Compound & Symmetry & Method & Result \\
\hline
ordered Cs0.5Rb0.5TlBr2 & P2/m, monoclinic & r2SCAN+rVV10 & mean Bader effective charge Q_B of Cs 0.82 e; mean Bader effective charge Q_B of Rb 0.84 e; mean Bader effective charge Q_B of Tl 0.68 e; mean Bader effective charge Q_B of Br -0.75 e \\
ScCoNiSn & F-43m, cubic & r2SCAN & mean Bader effective charge Q_B of Sc 1.48 e; mean Bader effective charge Q_B of Co -0.50 e; mean Bader effective charge Q_B of Ni -0.73 e; mean Bader effective charge Q_B of Sn -0.25 e \\
La6Pt3Ag & P2_1/m, monoclinic & r2SCAN & mean Bader effective charge Q_B of La 1.28 e; mean Bader effective charge Q_B of Pt -2.07 e; mean Bader effective charge Q_B of Ag -1.46 e \\
V4InC2P & P-6m2 & r2SCAN & mean Bader effective charge Q_B of V 1.29 e; mean Bader effective charge Q_B of In -0.50 e; mean Bader effective charge Q_B of C -1.78 e; mean Bader effective charge Q_B of P -1.08 e \\
Rb2Cu2ZrTe4 & C222, orthorhombic & r2SCAN+rVV10 & mean Bader effective charge Q_B of Rb 0.79 e; mean Bader effective charge Q_B of Cu 0.13 e; mean Bader effective charge Q_B of Zr 1.64 e; mean Bader effective charge Q_B of Te -0.87 e \\
Bi6MgNb3O18 & P1, triclinic & r2SCAN & mean Bader effective charge Q_B of Bi 2.01 e; mean Bader effective charge Q_B of Mg 1.77 e; mean Bader effective charge Q_B of Nb 2.82 e; mean Bader effective charge Q_B of O -1.24 e \\
KNi3(PO4)(P2O7) & P2_1/c, monoclinic & r2SCAN+U & mean Bader effective charge Q_B of K 0.89 e; mean Bader effective charge Q_B of Ni 1.41 e; mean Bader effective charge Q_B of P 3.85 e; mean Bader effective charge Q_B of O -1.52 e \\
LaGeS3 & P2_1/c, monoclinic & r2SCAN & mean Bader effective charge Q_B of La 1.99 e; mean Bader effective charge Q_B of Ge 1.04 e; mean Bader effective charge Q_B of S -1.01 e \\
Ni2PdSb6 & P-31m, trigonal & r2SCAN & mean Bader effective charge Q_B of Ni -0.36 e; mean Bader effective charge Q_B of Pd -0.48 e; mean Bader effective charge Q_B of Sb 0.20 e \\
La4Zn2Al & R-3m, rhombohedral & r2SCAN & mean Bader effective charge Q_B of La 0.92 e; mean Bader effective charge Q_B of Zn -1.33 e; mean Bader effective charge Q_B of Al -1.03 e \\
TlAu(IO3)4 & C2 & r2SCAN & mean Bader effective charge Q_B of Tl 0.86 e; mean Bader effective charge Q_B of Au 1.27 e; mean Bader effective charge Q_B of I 2.68 e; mean Bader effective charge Q_B of O -1.07 e \\
MgHfAs2 & R-3m, rhombohedral & r2SCAN & mean Bader effective charge Q_B of Mg 1.67 e; mean Bader effective charge Q_B of Hf 1.89 e; mean Bader effective charge Q_B of As -1.78 e \\
Au8Si & I4/mmm, tetragonal & r2SCAN & mean Bader effective charge Q_B of Au -0.07 e; mean Bader effective charge Q_B of Si 0.57 e \\
C10H11BrN3O3Re & P-1, triclinic & r2SCAN+rVV10 & mean Bader effective charge Q_B of Re 1.55 e; mean Bader effective charge Q_B of C 0.46 e; mean Bader effective charge Q_B of O -1.22 e; mean Bader effective charge Q_B of N -1.03 e; mean Bader effective charge Q_B of H 0.11 e; mean Bader effective charge Q_B of Br -0.61 e \\
Hf2GeP & P6_3/mmc, hexagonal & r2SCAN & mean Bader effective charge Q_B of Hf 1.67 e; mean Bader effective charge Q_B of Ge -1.50 e; mean Bader effective charge Q_B of P -1.84 e \\
vacancy-ordered double perovskite Cs2PtBr6 & - & r2SCAN+rVV10 & mean Bader effective charge Q_B of Cs 0.85 e; mean Bader effective charge Q_B of Pt 0.67 e; mean Bader effective charge Q_B of Br -0.39 e \\